Simulation summary

GaSi2VO8 (I-4m2) was studied in SevenNet-l3i5 (machine-learned potential), where its elastic stiffness constant C44 equals 51.97 GPa, its Poisson's ratio νH in the Hill approximation equals 0.350, its isotropic aggregate VP equals 8.554 km s⁻¹, its transverse acoustic velocity vT in polycrystalline form equals 4.107 km s⁻¹ and its θD from the mean sound velocity equals 642.6 K.